[SevenNet-0 (machine-learned potential)] AlInCdO4, 2D sheet: formation energy = -1.72 eV/atom
[PBE] Cu5Co3 [P-6m2]: magnetic moment = 0.62 μB/atom